compound	space group	system	method	DOS within ~0.2 eV of EF [states/eV per atom]	mean carrier speed at the Fermi energy [10⁵ m/s]
MgAgZn2	P4/mmm, no. 123	on the lattice of MgPdZn2	LDA+SOC	0.275	11.53